Calculated properties

compound  symmetry  case  theory  calculated bandgap [eV]
ZrTiAg (101)  P4/nmm, tetragonal  9.7 Å thin film  HSE  0.00